Computed values

Compound  Space group  Functional  Average volume per atom [A^3/atom]
Sr3HfO5  C2  r2SCAN  15.9